{"formula": "orthorhombic RbCuAuSe2", "sg": "#67", "xc": "r²SCAN+rVV10", "computed band-gap energy (incl. SOC) [eV]": 0.00}
{"formula": "cubic CaAgAu4", "sg": "#216", "xc": "r2SCAN meta-GGA", "σ_abs/V for a small spherical nanoparticle in water at λ = 400–700 nm [μm²/μm³]": 25, "σ_abs/V for a small spherical nanoparticle in water at λ = 700–1350 nm [μm²/μm³]": 3.7}
{"formula": "tetragonal Mg2Ir5SnSi2", "sg": "#127", "xc": "r2SCAN meta-GGA", "Im ε_inter at ħω = 0.5 eV": 95, "Im ε_inter at ħω = 0.75 eV": 34, "Im ε_inter at ħω = 1 eV": 27, "Im ε_inter at ħω = 1.25 eV": 25, "Im ε_inter at ħω = 1.5 eV": 20, "Im ε_inter at ħω = 2 eV": 13}
{"formula": "HfCuAl", "sg": "Imm2", "xc": "r2SCAN meta-GGA", "computed band-gap energy (incl. SOC) [eV]": 0.00}
{"formula": "rhombohedral CaFe2O(BO3)2", "sg": "#155", "xc": "r²SCAN+U", "density of states effective mass for electrons [m_e]": 26, "conduction-band effective DOS at 300 K [cm⁻³]": 3.4e+21, "energy separation to the next conduction band of the same spin [eV]": 0.00, "hole mass [m_e]": 7.2, "hole DOS mass mdh [m_e]": 11, "effective density of states at the valence band edge at 300 K [cm⁻³]": 9.7e+20}
{"formula": "tetragonal Sc4TiN4", "sg": "#87", "xc": "r2SCAN meta-GGA", "principal component of the electric field gradient at the scandium site [×10²¹ V/m²]": 1.25, "quadrupole asymmetry parameter for scandium": 0.09, "absolute value of the nuclear quadrupole coupling constant of scandium [MHz]": 6.65, "Sc NQR frequency ν_NQR (highest line) [MHz]": 1.42, "principal component of the electric field gradient at the titanium site [×10²¹ V/m²]": 8.44, "quadrupole asymmetry parameter for titanium": 0.00}
{"formula": "tetragonal Rh2HfGa", "sg": "#139", "xc": "r2SCAN meta-GGA", "modulus of rigidity [GPa]": 84.3, "Young's modulus [GPa]": 223, "lateral contraction ratio ν": 0.32, "ρ_calc [g/cm³]": 12.3, "bulk modulus of elasticity [GPa]": 206, "universal anisotropy index (5G_V/GR + KV/KR − 6)": 0.63}
{"formula": "BaSr2Po3", "sg": "P-3m1", "xc": "HSE06 hybrid DFT", "computed Eg [eV]": 2.1}
{"formula": "cubic ScPdCuIn", "sg": "#216", "xc": "r2SCAN meta-GGA", "bare plasma frequency ωpl [eV]": 5.22, "root mean square (RMS) electron velocity on the Fermi surface [×10⁵ m/s]": 5.89, "ρλ [×10⁻¹⁶ Ω m²]": 11.0}
{"formula": "orthorhombic Sc5Rh6Cu", "sg": "#71", "xc": "r2SCAN meta-GGA", "Im ε_inter at ħω = 0.5 eV": 61, "Im ε_inter at ħω = 0.75 eV": 40, "Im ε_inter at ħω = 1 eV": 43, "Im ε_inter at ħω = 1.25 eV": 36, "Im ε_inter at ħω = 1.5 eV": 26, "Im ε_inter at ħω = 2 eV": 14}
{"formula": "monoclinic CrO2Cl2", "sg": "#4", "xc": "r²SCAN+rVV10", "E_f [eV/atom]": -1.3}
{"formula": "CdGaAlSe4", "sg": "I-4", "xc": "r²SCAN+rVV10", "electron band mass [m_e]": 0.20}
{"formula": "orthorhombic AsCl3", "sg": "#19", "xc": "r²SCAN+rVV10", "electron effective mass along b [m_e]": 0.74, "me* along a [m_e]": 1.2, "electron effective mass along c [m_e]": 4.5}
{"formula": "rhombohedral TiV7", "sg": "#166", "xc": "r2SCAN meta-GGA", "remark": "metallic, and in good metals electrons carry most of the heat", "B/G": 3.27, "longitudinal elastic wave velocity (vl) [km/s]": 5.40, "shear sound velocity [km/s]": 2.52, "average speed of sound [km/s]": 2.84, "Debye temp. [K]": 350, "minimum lattice thermal conductivity [W m-1 K-1]": 1.0}
{"formula": "orthorhombic CsHgScSe3", "sg": "#63", "xc": "r²SCAN+rVV10", "me* along a [m_e]": 0.47, "electron effective mass along c [m_e]": 2.4, "electron effective mass along b [m_e]": 3.0}
{"formula": "hexagonal ScZnSn", "sg": "#194", "xc": "r2SCAN meta-GGA", "principal component of the electric field gradient at the zinc site [×10²¹ V/m²]": 0.98, "quadrupole asymmetry parameter for zinc": 0.00, "absolute value of the nuclear quadrupole coupling constant of zinc [MHz]": 2.88, "Zn NQR frequency ν_NQR (highest line) [MHz]": 0.864, "principal component of the electric field gradient at the tin site [×10²¹ V/m²]": -0.05, "quadrupole asymmetry parameter for tin": 0.00}
{"formula": "hexagonal HfTiCSe", "sg": "#187", "xc": "r2SCAN meta-GGA", "average QTAIM charge of Hf [e]": 1.81, "average QTAIM charge of Ti [e]": 1.61, "average QTAIM charge of C [e]": -2.17, "average QTAIM charge of Se [e]": -1.25}
{"formula": "TiBi2", "sg": "Fddd", "xc": "r2SCAN meta-GGA", "mean Ti Bader volume [Å3]": 13.1, "mean Bi Bader volume [Å3]": 29.9}
{"formula": "monoclinic Y6Ge3TeSe2", "sg": "#12", "xc": "r²SCAN+rVV10", "average QTAIM charge of Y [e]": 1.75, "average QTAIM charge of Ge [e]": -2.06, "average QTAIM charge of Te [e]": -1.39, "average QTAIM charge of Se [e]": -1.47}
{"formula": "orthorhombic NiCu3Au4", "sg": "#47", "xc": "r2SCAN meta-GGA", "Ni-3d N(EF) per eV per Ni atom": 1.05, "Cu-3d N(EF) per eV per Cu atom": 0.11, "Au-5d N(EF) per eV per Au atom": 0.10}
{"formula": "monoclinic Ni3Cu2Al2", "sg": "#12", "xc": "r2SCAN meta-GGA", "E_f [eV/atom]": -0.3}
{"formula": "monoclinic Ba2Ti3S8", "sg": "#12", "xc": "r²SCAN+rVV10", "elastic stiffness C11 [GPa]": 91.3, "elastic stiffness C12 [GPa]": 27.9, "elastic stiffness C13 [GPa]": 49.9, "elastic stiffness C22 [GPa]": 77.0, "elastic stiffness C23 [GPa]": 46.2, "elastic stiffness C33 [GPa]": 96.4}
{"formula": "orthorhombic CaAg2GeSe4", "sg": "#23", "xc": "r²SCAN+rVV10", "E_f [eV/atom]": -0.7}
{"formula": "EuZr4(PO4)6", "sg": "R-3", "xc": "r2SCAN meta-GGA", "magnetization [T]": 0.16}